compound & symmetry & system & functional & result \\
\hline
CoIn2Sc3 & #123 & -2.4% (110) biaxial strain & DFT-PBEsol & lowest optical phonon at the zone centre (negative if imaginary) 73.72 cm⁻¹ \\
CrGaS3 & #36 & - & r²SCAN+rVV10 & mean electron mass 1.01 electron masses \\